Crystal & Functional & Remark & Effective work function [eV] \\
\hline
Cu₃Mg/amorphous zirconia stack & DFT (r2SCAN) & a learned potential made the glass; this method failed a lab check: effective work function on HfO₂ & 3.59 \\